Calculated properties

When Au2Sn5 (I4/mmm) (external pressure of 8 GPa) is calculated with SevenNet-l3i5 (machine-learned potential), the volume is 22.2 Å³/atom.
When RbIn3C5 (Amm2) is calculated with PBE, the volume is 27.5 Å³/atom.
When Au2Ni3Sn2 (Cm) (-1.6% uniaxial strain along [010]) is calculated with PBE, the volume is 16.9 Å³/atom.
When BaZrNi8Sn2 (Cmmm) (-0.75% strain applied along the [100] axis) is calculated with MACE-MPA-0 (machine-learned potential), the volume is 15.8 Å³/atom.